Calculated properties

K₃SbSe₄(10-11) in R3c, rhombohedral by r²SCAN+rVV10 → surface energy 0.3 J/m2